Relaxed structures from a DFT study of interstitial F at the Si core of the Lomer edge dislocation in SiC (F-43m)

They can include metastable forms and reference structures, such as a clean host or a free molecule. Learned potentials proposed many of the starting structures, and made any amorphous part.

The defect in the dipole's cell (C280FSi280, charge -1), relaxed in r2SCAN:
561
Lattice="15.3561 -15.482 -1.5404 15.3562 15.482 1.5401 0 0 12.3218" pbc="T T T"
Si 15.321 -13.82 0
C 13.919 -12.655 0
C 16.972 -12.728 0
Si 15.749 -9.399 0
Si 18.828 -9.441 0
Si 12.739 -9.322 0
Si 9.729 -9.209 0
C 14.278 -8.269 0
C 17.313 -8.303 0
C 20.426 -8.341 0
C 8.187 -8.199 0
C 11.271 -8.211 0
Si 6.65 -5.162 -0.001
Si 9.726 -5.162 -0.001
Si 12.737 -5.077 -0.001
Si 15.729 -4.989 0
Si 18.817 -4.945 0
Si 21.964 -4.875 0
Si 25.123 -4.876 0
C 8.187 -4.181 -0.002
C 5.176 -4.065 0
C 11.203 -4.069 -0.002
C 14.165 -3.909 0
C 17.213 -3.859 0
C 20.337 -3.787 0
C 26.751 -3.788 0
C 23.544 -3.688 0
Si 7.051 -1.063 -0.031
Si 9.329 -1.062 -0.02
Si 4.199 -0.673 0
Si 12.182 -0.677 -0.004
Si 1.137 -0.581 0
Si 15.24 -0.582 0
Si 18.349 -0.515 0
Si 28.739 -0.515 0
Si 21.547 -0.364 0
Si 25.54 -0.364 0
C 15.074 -14.907 1.54
Si 14.076 -11.566 1.54
Si 17.127 -11.633 1.539
C 18.759 -10.558 1.54
C 15.666 -10.492 1.54
C 12.679 -10.378 1.54
Si 8.187 -7.184 1.54
Si 11.273 -7.188 1.54
Si 14.288 -7.199 1.54
Si 17.324 -7.192 1.54
Si 20.431 -7.197 1.541
Si 23.543 -7.202 1.541
C 6.64 -6.18 1.54
C 9.735 -6.18 1.54
C 12.781 -6.125 1.54
C 15.788 -6.083 1.54
C 18.864 -6.07 1.54
C 21.987 -6.029 1.54
Si 8.191 -3.17 1.54
Si 5.26 -3.014 1.54
Si 11.125 -3.023 1.54
Si 14.034 -2.82 1.54
Si 17.09 -2.756 1.54
Si 20.252 -2.664 1.54
Si 26.836 -2.664 1.54
Si 23.544 -2.535 1.54
C 9.613 -2.065 1.54
C 6.775 -2.049 1.54
C 3.936 -1.758 1.54
C 12.444 -1.761 1.54
C 15.461 -1.671 1.54
C 18.555 -1.611 1.54
C 28.533 -1.61 1.54
C 21.769 -1.478 1.54
C 25.319 -1.479 1.54
F 8.349 0.264 1.54
Si 10.032 1.396 1.54
Si 6.281 1.453 1.54
Si 3.063 1.601 1.54
Si 13.301 1.596 1.54
Si 16.407 1.661 1.54
Si 19.434 1.757 1.54
Si 27.652 1.757 1.54
Si 22.254 2.084 1.54
Si 24.833 2.084 1.54
C 8.163 2.595 1.54
C 11.566 2.633 1.54
C 4.782 2.654 1.54
C 14.752 2.751 1.54
C 17.81 2.826 1.54
C 20.699 3.045 1.54
C 26.387 3.045 1.54
C 23.543 3.32 1.54
Si 6.615 5.96 1.54
Si 9.755 5.956 1.54
Si 12.9 6.036 1.54
Si 15.98 6.081 1.54
Si 18.991 6.16 1.54
Si 22.001 6.273 1.54
C 8.186 7.122 1.54
C 11.301 7.138 1.54
C 14.416 7.176 1.54
C 17.452 7.213 1.54
C 20.459 7.27 1.54
Si 18.997 10.407 1.541
Si 12.914 10.536 1.54
Si 16.003 10.493 1.54
C 14.52 11.623 1.54
C 17.568 11.574 1.54
Si 15.32 -13.821 3.08
C 13.919 -12.655 3.08
C 16.973 -12.727 3.08
Si 15.75 -9.399 3.08
Si 18.828 -9.441 3.08
Si 12.739 -9.322 3.08
Si 9.729 -9.209 3.08
C 14.279 -8.269 3.08
C 17.313 -8.304 3.08
C 20.426 -8.34 3.084
C 8.187 -8.199 3.08
C 11.272 -8.212 3.08
Si 6.65 -5.162 3.08
Si 9.726 -5.162 3.081
Si 12.737 -5.077 3.08
Si 15.729 -4.989 3.08
Si 18.817 -4.945 3.08
Si 21.964 -4.875 3.08
Si 25.123 -4.876 3.08
C 8.187 -4.181 3.082
C 5.176 -4.065 3.08
C 11.203 -4.069 3.082
C 14.165 -3.909 3.08
C 17.212 -3.859 3.08
C 20.337 -3.787 3.08
C 26.751 -3.788 3.08
C 23.544 -3.688 3.08
Si 7.051 -1.063 3.11
Si 9.329 -1.062 3.1
Si 4.199 -0.673 3.08
Si 12.182 -0.677 3.084
Si 1.137 -0.581 3.08
Si 15.24 -0.582 3.079
Si 18.349 -0.515 3.08
Si 28.739 -0.515 3.08
Si 21.547 -0.364 3.08
Si 25.54 -0.364 3.08
C 5.918 0.373 3.084
C 10.485 0.356 3.099
C 2.81 0.514 3.08
C 13.572 0.51 3.08
C 16.66 0.574 3.08
C 19.758 0.672 3.08
C 27.33 0.672 3.08
C 22.725 1.067 3.08
C 24.363 1.067 3.08
Si 8.18 3.639 3.085
Si 11.456 3.75 3.071
Si 4.91 3.763 3.078
Si 14.6 3.846 3.078
Si 17.653 3.915 3.08
Si 20.607 4.098 3.08
Si 26.479 4.098 3.08
Si 23.543 4.286 3.08
C 6.581 4.816 3.091
C 9.784 4.81 3.088
C 12.965 4.918 3.079
C 16.062 4.988 3.08
C 19.051 5.104 3.08
C 22.012 5.266 3.08
C 25.074 5.266 3.08
Si 11.298 8.283 3.081
Si 14.406 8.288 3.08
Si 17.443 8.283 3.08
Si 20.458 8.293 3.08
C 12.866 9.411 3.08
C 15.943 9.398 3.08
C 18.951 9.359 3.08
C 9.744 9.453 3.08
Si 14.642 12.726 3.08
Si 17.7 12.663 3.08
C 16.273 13.812 3.08
C 15.072 -14.907 4.62
Si 14.077 -11.566 4.62
Si 17.128 -11.634 4.62
C 18.762 -10.559 4.62
C 15.667 -10.493 4.62
C 12.679 -10.378 4.62
Si 8.187 -7.185 4.62
Si 11.274 -7.19 4.62
Si 14.289 -7.2 4.62
Si 17.325 -7.192 4.62
Si 20.431 -7.197 4.622
Si 23.543 -7.202 4.621
C 6.639 -6.182 4.62
C 9.735 -6.182 4.62
C 12.781 -6.126 4.621
C 15.788 -6.084 4.62
C 18.864 -6.07 4.621
C 21.987 -6.029 4.621
Si 8.189 -3.181 4.627
Si 5.244 -3.03 4.627
Si 11.133 -3.032 4.627
Si 14.038 -2.824 4.621
Si 17.091 -2.757 4.62
Si 20.252 -2.663 4.62
Si 26.835 -2.664 4.62
Si 23.544 -2.534 4.62
C 6.756 -2.075 4.64
C 9.62 -2.078 4.638
C 3.93 -1.762 4.62
C 12.449 -1.767 4.622
C 15.462 -1.672 4.62
C 18.556 -1.611 4.62
C 28.532 -1.61 4.62
C 21.769 -1.478 4.62
C 25.319 -1.478 4.62
Si 6.246 1.436 4.615
Si 10.145 1.423 4.614
Si 3.057 1.598 4.619
Si 13.32 1.594 4.617
Si 16.411 1.66 4.619
Si 19.435 1.757 4.62
Si 27.652 1.757 4.62
Si 22.254 2.084 4.62
Si 24.833 2.084 4.62
C 8.182 2.428 4.611
C 4.784 2.657 4.62
C 11.593 2.655 4.621
C 14.758 2.754 4.62
C 17.812 2.827 4.62
C 20.7 3.045 4.62
C 26.388 3.045 4.62
C 23.544 3.32 4.62
Si 6.614 5.96 4.625
Si 9.757 5.956 4.623
Si 12.9 6.037 4.619
Si 15.98 6.081 4.62
Si 18.991 6.16 4.62
Si 22.001 6.273 4.62
C 8.186 7.121 4.623
C 11.302 7.138 4.623
C 14.416 7.176 4.62
C 17.452 7.213 4.62
C 20.459 7.27 4.62
Si 18.997 10.407 4.619
Si 12.914 10.536 4.62
Si 16.003 10.493 4.62
C 14.52 11.623 4.62
C 17.568 11.574 4.62
Si 15.319 -13.821 6.16
C 13.919 -12.655 6.16
C 16.973 -12.727 6.16
Si 15.751 -9.4 6.16
Si 18.83 -9.442 6.16
Si 12.74 -9.323 6.16
Si 9.73 -9.21 6.16
C 14.28 -8.27 6.16
C 17.315 -8.304 6.16
C 20.431 -8.346 6.16
C 8.187 -8.201 6.16
C 11.273 -8.213 6.16
Si 6.647 -5.169 6.162
Si 9.727 -5.169 6.162
Si 12.739 -5.081 6.163
Si 15.731 -4.99 6.161
Si 18.817 -4.944 6.16
Si 21.965 -4.875 6.16
Si 25.123 -4.875 6.16
C 8.187 -4.191 6.165
C 5.171 -4.074 6.166
C 11.204 -4.075 6.166
C 14.166 -3.911 6.161
C 17.213 -3.858 6.16
C 20.337 -3.787 6.16
C 26.751 -3.787 6.16
C 23.544 -3.688 6.16
Si 9.341 -1.053 6.157
Si 7.039 -1.05 6.159
Si 4.185 -0.68 6.159
Si 12.193 -0.684 6.16
Si 1.133 -0.583 6.16
Si 15.243 -0.584 6.16
Si 18.35 -0.515 6.16
Si 28.738 -0.515 6.16
Si 21.548 -0.364 6.16
Si 25.54 -0.364 6.16
C 5.904 0.375 6.16
C 10.475 0.371 6.164
C 2.804 0.514 6.16
C 13.572 0.512 6.16
C 16.66 0.575 6.161
C 19.758 0.672 6.161
C 27.33 0.672 6.16
C 22.725 1.068 6.16
C 24.363 1.068 6.16
Si 8.187 3.579 6.157
Si 4.912 3.761 6.16
Si 11.464 3.759 6.159
Si 14.603 3.847 6.16
Si 17.654 3.915 6.16
Si 20.607 4.098 6.16
Si 26.48 4.098 6.16
Si 23.544 4.286 6.16
C 6.595 4.792 6.162
C 9.779 4.79 6.161
C 12.968 4.921 6.161
C 16.063 4.989 6.16
C 19.051 5.104 6.16
C 22.012 5.266 6.16
C 25.075 5.266 6.16
Si 11.299 8.283 6.162
Si 14.406 8.288 6.16
Si 17.442 8.282 6.16
Si 20.457 8.292 6.16
C 12.866 9.411 6.161
C 15.943 9.398 6.16
C 18.951 9.358 6.16
C 9.744 9.453 6.161
Si 14.641 12.725 6.16
Si 17.695 12.661 6.16
C 16.27 13.812 6.16
C 15.072 -14.907 7.701
Si 14.077 -11.566 7.701
Si 17.128 -11.634 7.701
C 18.762 -10.559 7.7
C 15.668 -10.492 7.701
C 12.68 -10.378 7.701
Si 8.187 -7.188 7.701
Si 11.275 -7.193 7.701
Si 14.291 -7.203 7.701
Si 17.326 -7.193 7.7
Si 20.432 -7.197 7.699
Si 23.543 -7.202 7.7
C 6.638 -6.187 7.701
C 9.736 -6.188 7.701
C 12.784 -6.13 7.701
C 15.789 -6.085 7.701
C 18.865 -6.07 7.699
C 21.987 -6.029 7.7
Si 8.188 -3.183 7.701
Si 5.252 -3.024 7.701
Si 11.125 -3.026 7.701
Si 14.038 -2.825 7.701
Si 17.091 -2.757 7.701
Si 20.253 -2.664 7.701
Si 26.835 -2.664 7.701
Si 23.544 -2.534 7.701
C 6.772 -2.056 7.701
C 9.604 -2.058 7.701
C 3.933 -1.761 7.701
C 12.444 -1.765 7.701
C 15.461 -1.672 7.701
C 18.556 -1.611 7.701
C 28.532 -1.61 7.701
C 21.769 -1.478 7.701
C 25.319 -1.478 7.701
Si 6.24 1.432 7.701
Si 10.139 1.428 7.701
Si 3.055 1.596 7.701
Si 13.321 1.594 7.701
Si 16.412 1.66 7.701
Si 19.436 1.757 7.701
Si 27.652 1.758 7.701
Si 22.254 2.085 7.701
Si 24.833 2.085 7.701
C 8.186 2.413 7.701
C 4.784 2.656 7.701
C 11.591 2.654 7.701
C 14.758 2.754 7.701
C 17.812 2.827 7.701
C 20.7 3.046 7.701
C 26.388 3.046 7.701
C 23.544 3.321 7.701
Si 6.622 5.95 7.701
Si 9.753 5.948 7.701
Si 12.901 6.038 7.701
Si 15.98 6.081 7.7
Si 18.991 6.159 7.7
Si 22.001 6.272 7.7
C 8.187 7.117 7.701
C 11.299 7.134 7.701
C 14.416 7.177 7.701
C 17.451 7.212 7.7
C 20.458 7.269 7.7
Si 18.993 10.402 7.703
Si 12.914 10.537 7.701
Si 16.001 10.492 7.701
C 14.519 11.623 7.701
C 17.567 11.573 7.701
Si 15.32 -13.821 9.241
C 13.919 -12.655 9.241
C 16.973 -12.727 9.241
Si 15.75 -9.4 9.241
Si 18.829 -9.441 9.241
Si 12.74 -9.323 9.241
Si 9.729 -9.21 9.242
C 14.28 -8.27 9.241
C 17.314 -8.304 9.241
C 20.427 -8.34 9.237
C 8.187 -8.201 9.242
C 11.272 -8.213 9.242
Si 6.647 -5.169 9.239
Si 9.727 -5.169 9.239
Si 12.739 -5.081 9.238
Si 15.731 -4.99 9.241
Si 18.817 -4.945 9.24
Si 21.964 -4.875 9.24
Si 25.123 -4.876 9.241
C 8.187 -4.191 9.237
C 5.171 -4.073 9.236
C 11.204 -4.075 9.235
C 14.166 -3.911 9.24
C 17.213 -3.859 9.241
C 20.337 -3.787 9.241
C 26.75 -3.788 9.241
C 23.544 -3.688 9.241
Si 9.341 -1.053 9.244
Si 7.039 -1.05 9.242
Si 4.185 -0.68 9.243
Si 12.193 -0.684 9.242
Si 1.133 -0.583 9.242
Si 15.244 -0.584 9.242
Si 18.35 -0.515 9.241
Si 28.738 -0.515 9.241
Si 21.548 -0.364 9.241
Si 25.54 -0.364 9.241
C 5.904 0.375 9.241
C 10.475 0.371 9.238
C 2.804 0.514 9.241
C 13.572 0.512 9.241
C 16.66 0.575 9.241
C 19.758 0.672 9.241
C 27.33 0.672 9.241
C 22.725 1.068 9.241
C 24.363 1.068 9.241
Si 8.187 3.579 9.245
Si 4.912 3.761 9.242
Si 11.464 3.759 9.243
Si 14.603 3.847 9.242
Si 17.654 3.915 9.241
Si 20.607 4.098 9.241
Si 26.48 4.098 9.241
Si 23.543 4.286 9.241
C 6.595 4.792 9.24
C 9.779 4.79 9.241
C 12.968 4.921 9.241
C 16.063 4.989 9.241
C 19.051 5.104 9.241
C 22.012 5.266 9.241
C 25.075 5.266 9.241
Si 11.298 8.283 9.24
Si 14.405 8.288 9.241
Si 17.44 8.28 9.241
Si 20.455 8.289 9.241
C 12.866 9.411 9.24
C 15.942 9.397 9.241
C 18.947 9.353 9.241
C 9.744 9.453 9.24
Si 14.64 12.725 9.241
Si 17.695 12.659 9.241
C 16.271 13.812 9.241
C 15.073 -14.907 10.781
Si 14.077 -11.566 10.782
Si 17.127 -11.634 10.782
C 18.759 -10.558 10.781
C 15.666 -10.492 10.782
C 12.679 -10.378 10.782
Si 8.187 -7.185 10.782
Si 11.273 -7.19 10.782
Si 14.289 -7.2 10.781
Si 17.324 -7.192 10.781
Si 20.431 -7.197 10.78
Si 23.543 -7.202 10.78
C 6.639 -6.182 10.782
C 9.735 -6.182 10.782
C 12.781 -6.126 10.781
C 15.788 -6.084 10.781
C 18.864 -6.07 10.781
C 21.987 -6.029 10.781
Si 8.189 -3.181 10.775
Si 5.244 -3.03 10.774
Si 11.133 -3.032 10.775
Si 14.038 -2.824 10.781
Si 17.091 -2.757 10.781
Si 20.252 -2.664 10.781
Si 26.835 -2.664 10.781
Si 23.544 -2.534 10.781
C 6.756 -2.075 10.761
C 9.62 -2.078 10.764
C 3.93 -1.762 10.781
C 12.449 -1.767 10.779
C 15.463 -1.672 10.781
C 18.556 -1.611 10.781
C 28.532 -1.611 10.781
C 21.769 -1.478 10.781
C 25.319 -1.479 10.781
Si 6.246 1.436 10.787
Si 10.145 1.423 10.788
Si 3.057 1.597 10.783
Si 13.32 1.594 10.784
Si 16.411 1.66 10.782
Si 19.435 1.757 10.781
Si 27.652 1.757 10.781
Si 22.254 2.085 10.781
Si 24.833 2.085 10.781
C 8.182 2.428 10.791
C 4.784 2.657 10.781
C 11.593 2.655 10.78
C 14.758 2.754 10.781
C 17.812 2.827 10.781
C 20.7 3.046 10.781
C 26.388 3.046 10.781
C 23.544 3.321 10.781
Si 6.614 5.96 10.777
Si 9.757 5.956 10.779
Si 12.899 6.037 10.783
Si 15.979 6.081 10.782
Si 18.99 6.159 10.782
Si 22.001 6.272 10.782
C 8.186 7.121 10.779
C 11.302 7.138 10.778
C 14.415 7.176 10.782
C 17.451 7.212 10.782
C 20.458 7.269 10.782
Si 18.993 10.402 10.779
Si 12.914 10.536 10.781
Si 16.001 10.492 10.781
C 14.519 11.623 10.781
C 17.567 11.573 10.781
C 5.918 0.373 12.318
C 10.485 0.356 12.303
C 2.809 0.514 12.322
C 13.572 0.51 12.321
C 16.66 0.574 12.321
C 19.758 0.672 12.321
C 27.33 0.672 12.321
C 22.725 1.067 12.321
C 24.363 1.067 12.321
Si 8.18 3.639 12.317
Si 11.456 3.75 12.331
Si 4.91 3.763 12.323
Si 14.6 3.846 12.324
Si 17.653 3.915 12.322
Si 20.607 4.098 12.322
Si 26.48 4.098 12.322
Si 23.543 4.286 12.322
C 6.581 4.816 12.311
C 9.784 4.81 12.313
C 12.965 4.918 12.323
C 16.062 4.988 12.322
C 19.051 5.104 12.322
C 22.012 5.266 12.322
C 25.074 5.266 12.322
Si 11.298 8.283 12.321
Si 14.406 8.288 12.322
Si 17.442 8.282 12.322
Si 20.457 8.292 12.322
C 12.866 9.411 12.321
C 15.943 9.398 12.322
C 18.951 9.358 12.322
C 9.744 9.453 12.321
Si 14.641 12.725 12.322
Si 17.695 12.661 12.322
C 16.27 13.812 12.322
